Heusler FeCo2Ge in Fm-3m by r²SCAN => highest spin moment of any atom 3.103 μ_B
Fe3N2 in Pnma by HISS => highest spin moment of any atom 3.351 μ_B